First-principles data

At the LDA level, Pb substituting for Ag in Pd5Ag2 (C2/c) (25% Pb) shows a DOS near E_F (about ±0.4 eV) of 1.084 states/eV per atom.
At the r²SCAN level, RhMn2NiSe8 (C2/m, #12) (remark: not the ground state) shows a DOS near E_F (about ±0.4 eV) of 0.361 states/eV per atom, a spin polarization near the Fermi level of 17.12 % and a largest local magnetic moment (spin contribution) of 3.321 μB.
According to optPBE-vdW, Ni substituting for Fe (site 4 of 4) in NbMo3Fe8 (P3m1) (1 in 24) (remark: doubtful: the cells may be in different spin or electronic states, so their differences needn't come from the stated change) has a DOS near E_F (about ±0.4 eV) of 1.310 states/eV per atom, a spin polarization near the Fermi level of 4.45 %, a M_tot per cell of 13.69 μB and a largest local magnetic moment (spin contribution) of 1.070 μB.
At the r2SCAN+rVV10 level, the Bi_Se defect (site 4 of 4) in Pt4SSe4Te3 (P1, #1) (substitution level 1/8) (remark: doubtful: the average over energy may be far from the value at the Fermi level itself, and can even change the other way) shows a DOS near E_F (about ±0.4 eV) of 0.304 states/eV per atom.
According to HSE06, Sn substituting for Ge in Zr5Ge3 (P63/mcm) (1 in 12) has a DOS near E_F (about ±0.4 eV) of 0.392 states/eV per atom.
According to GFN1-xTB (tight binding), Zr2S (Cmcm, #63) has a DOS near E_F (about ±0.4 eV) of 2.902 states/eV per atom.
At the HSEsol level, Fe substituting for Ta in Hf2TaS4Se2 (P3m1) (1 in 4) shows a DOS near E_F (about ±0.4 eV) of 0.146 states/eV per atom.
At the HSE06 level, Mg2Au9Zn (P4/mmm, #123) (remark: doubtful) shows a DOS near E_F (about ±0.4 eV) of 0.228 states/eV per atom.
At the HSE06 level, Sn2GeSi (Cm) (remark: doubtful: the average over energy may be far from the value at the Fermi level itself, and can even change the other way) shows a DOS near E_F (about ±0.4 eV) of 0.018 states/eV per atom.
At the r²SCAN level, the V_As^{0} defect (next to 1 B) in AlB6P5As2 (Cm, #8) (42 atoms/cell) (remark: doubtful: the average over energy may be far from the value at the Fermi level itself, and can even change the other way) shows a DOS near E_F (about ±0.4 eV) of 0.072 states/eV per atom.
According to PBEsol, vanadium on the Ta site in TaNb3W3Mo (R3m, #160) (substitution level 1/4) has a DOS near E_F (about ±0.4 eV) of 0.705 states/eV per atom.
At the PBEsol level, Gd substituting for Y (6-fold site) in Y3InN2 (P63/mmc) (1 in 18) shows a DOS near E_F (about ±0.4 eV) of 0.429 states/eV per atom, a spin polarization near the Fermi level of -1.15 %, a M_tot per cell of 7.019 μB and a largest local magnetic moment (spin contribution) of 6.908 μB.
According to HSE06+D3(BJ), Cu2Te (C2/m) has a DOS near E_F (about ±0.4 eV) of 0.160 states/eV per atom.
According to r²SCAN, the Si_P defect (next to 3 Al and 1 In) in InAl2P2Sb (P3m1, #156) (x_Si = 12.5%) has a DOS near E_F (about ±0.4 eV) of 0.086 states/eV per atom.
At the mBEEF level, the V_Co^{0} defect in W2Ru3Co3 (P-6m2, #187) (24 atoms/cell) shows a DOS near E_F (about ±0.4 eV) of 0.843 states/eV per atom.
At the PBEsol level, Ge substituting for Al (8-fold site) in TiCo2Al3 (P4/mmm) (1 in 12) shows a DOS near E_F (about ±0.4 eV) of 0.636 states/eV per atom.
At the r²SCAN level, π-phase Mg3FeAl9Si5 shows a DOS near E_F (about ±0.4 eV) of 0.209 states/eV per atom.
At the r²SCAN level, CaMg2Rh (Pnma, #62) shows a DOS near E_F (about ±0.4 eV) of 0.461 states/eV per atom.
At the PBEsol level, the Mo_Cr defect in LaCr2Si2C (P4/mmm, #123) (substitution level 1/8) shows a DOS near E_F (about ±0.4 eV) of 0.707 states/eV per atom, a spin polarization near the Fermi level of 3.39 %, a M_tot per cell of 1.496 μB and a largest local magnetic moment (spin contribution) of 0.433 μB.
At the LDA level, Ni5Al2Ge (C2/m, #12) shows a DOS near E_F (about ±0.4 eV) of 0.587 states/eV per atom.
According to PBEsol, the La_Sc defect in ScAgZn2 (Fm-3m, #225) (substitution level 1/8) has a DOS near E_F (about ±0.4 eV) of 0.399 states/eV per atom.
According to r²SCAN, the Pt_Pd defect (next to 8 Ag and 4 Pd) in Pd4Ag5 (C2/m, #12) (substitution level 1/16) has a DOS near E_F (about ±0.4 eV) of 0.401 states/eV per atom.
According to HISS, the Ag_Zn defect in Ba2Zn (I4/mmm, #139) (substitution level 1/9) has a DOS near E_F (about ±0.4 eV) of 0.856 states/eV per atom.
According to PBEsol, the Ga_Cu^{0} defect in CaCu2Ga3 (P6/mmm, #191) (36 atoms/cell) has a DOS near E_F (about ±0.4 eV) of 0.255 states/eV per atom.
According to rev-vdW-DF2, Hf6NO (R-3, #148) has a DOS near E_F (about ±0.4 eV) of 0.502 states/eV per atom.
According to PBEsol, the V_Al^{0} defect in Zr3NiAuCuAl3 (P3, #143) (27 atoms/cell) has a DOS near E_F (about ±0.4 eV) of 0.653 states/eV per atom.
According to r²SCAN, the Pb_In defect in MnRh2In (P4/mmm, #123) (1-in-8 doping, with -1% equibiaxial strain parallel to (001)) has a DOS near E_F (about ±0.4 eV) of 0.423 states/eV per atom, a spin polarization near the Fermi level of 51.04 %, a M_tot per cell of 37.4 μB and a largest local magnetic moment (spin contribution) of 4.010 μB.
According to TASK, the V_B^{0} defect in Ti2TaB6 (P-31m, #162) (27 atoms/cell) has a DOS near E_F (about ±0.4 eV) of 0.141 states/eV per atom.
According to WC, the Ba_i^{0} defect in Ba2Ga3Al (Fmmm, #69) (24 atoms/cell) has a DOS near E_F (about ±0.4 eV) of 0.541 states/eV per atom.
At the r2SCAN+SOC level, the In_Cu^{0} defect (site 1 of 2) in Cu6InGa (P-6m2, #187) (24 atoms/cell) shows a DOS near E_F (about ±0.4 eV) of 0.286 states/eV per atom.
At the N12 level, CaCuO2 (Cmcm, #63) (remark: doubtful: the k-points may have missed a band edge, or a crossing of bands) shows a DOS near E_F (about ±0.4 eV) of 0.189 states/eV per atom.
According to HSE06, a neutral Ag vacancy in Pd6Ag2B (Fm-3m) (36-atom cell) (remark: doubtful) has a DOS near E_F (about ±0.4 eV) of 0.270 states/eV per atom.